According to rev-vdW-DF2+U, the (100) surface of GdCr2Si2 (space group I4/mmm) (7.6 Å film) (remark: doubtful) has a density of states N(E) averaged over approximately E_F ± 0.2 eV of 0.853 states/eV per atom, a spin polarization ratio near the Fermi energy of -5.33 % and a maximum spin magnetic moment on a single atom of 6.984 μ_B. At the DFT-LDA level, hexagonal Zr3Pt2PdZn3(10-10) (space group P-62m, No. 189) (film thickness 12.4 Å) shows a density of states N(E) averaged over approximately E_F ± 0.2 eV of 0.730 states/eV per atom.